gas-phase dissociation Hf(NMe2)3(OAc) → Hf(NMe2)2(OAc) + NMe2 by B2GP-PLYP-D3(BJ)//ωB97X-D3(BJ) (remark: not checked against measurements) → bond strength (BDE, 0 K) 4.27 eV
cubic zinc telluride, C_Te center, defects of charge -2, ignoring scattering from mobile carriers by PBEsol (partly with r2SCAN force constants) + T-matrix and Boltzmann transport (remark: the same calculation in r2SCAN missed its lab check on dopants that give free carriers; the defect's scattering is probably a little low) → 300 K lattice thermal conductivity at a defect density of 1E17 cm-3 21.6 W/mK, κ_ph (T = 300 K, n_def = 1 × 10¹⁸ cm⁻³) 21.5 W/mK, phononic thermal conductivity at 300 K with 1 × 10¹⁹ defects per cubic centimetre 20.2 W/mK, lattice contribution to the thermal conductivity at 300 K with 1 × 10²⁰ defects per cm³ 13.7 W/mK, phonon thermal conductivity at 300 K and a defect density of 1 × 10²¹ cm⁻³ 4.94 W/mK
hydroxylated m-HfO2(-111) with 2.3 terminal and 2.3 bridging OH per nm², reaction O-H* + TiI4 → O-TiI3* + HI (first ligand exchange), cell area 1.31 nm² by r2SCAN+rVV10 → zero-point correction to the activation barrier (from an intermediate) -0.19 eV, ΔZPE‡ relative to the separated reactants -0.02 eV, zero-point vibrational energy (ZPVE) correction to the adsorption energy prior to reaction -0.01 eV, ZPE contribution to ΔE_rxn (separated products relative to separated reactants) -0.16 eV
monoclinic gallium(III) oxide, (Fe_Ga–Li_i) defect complex, charge +1, spin 5/2, on the Ga site with 6 O at a mean 2.00 Å, about C1 symmetry, nucleus: O with 1 Li at 1.83 Å, 2 Ga at 1.87 to 2.04 Å and 1 Fe at 2.00 Å, 2.0 Å from the atom with the most spin by HSE06 → atomic p spin population ρ_p (PAW sphere) 0.086 electrons
wurtzite AlN in P63mc, B on Al's site next to Li on Al's site, charge 0, spin 1, about C1 symmetry, nucleus: B with 4 N at 1.61 to 1.66 Å, part of the defect, 1.61 Å from the atom with the most spin by PBEsol on HSE06 geometries → isotropic ¹¹B hyperfine coupling constant -8.44 MHz, ¹¹B anisotropic hyperfine constant b (A∥ = a + 2b) 0.91 MHz, nuclear quadrupole coupling constant of ¹¹B 0.30 MHz, local spin population from Voronoi analysis -0.006 electrons
surface reaction MoO2Cl* → MoOCl* + O* over Si-terminated Mo3Si(110) with a preadsorbed O density of 8.9 per nm², supercell area of 1.35 nm² by optB88-vdW//rev-vdW-DF2 (remark: the same calculation in rev-vdW-DF2 missed its lab check on clean surfaces' barriers; the surface itself rearranges; the layer rearranges into a higher form than its reference, and a lower one may exist; the layer has a lower arrangement that the search missed; the barrier may be far too high, as the path may not begin at the reactant's lowest pose) → forward activation barrier from the adsorbed reactant 0.64 eV
trinickel aluminide in Pm-3m, randomly distributed substitutional Al on Ni sites, 5.8 per 100 lattice sites, i.e. 8% of the Ni sublattice, ferromagnetic initialization by PBEsol → shortest Al–Al distance 2.53 Å, d_min(Al–Ni) 2.34 Å, shortest Ni–Ni distance 2.40 Å
loss of one H atom from adsorbed CHCHNH to the Co/Si-terminated CoSi2(110) surface, leaving CHCHN* and H* by harmonic transition-state theory on RPBE//rev-vdW-DF2 → base-10 logarithm of the forward reaction rate constant in s⁻¹ at 200 °C -0.1, base-10 logarithm of the forward reaction rate constant in s⁻¹ at 300 °C 2.2, base-10 logarithm of the forward reaction rate constant in s⁻¹ at 400 °C 3.9, log₁₀(k_−1/s⁻¹), reverse step, per site with θ = 1 for each reacting adsorbate, T = 300 °C 3.8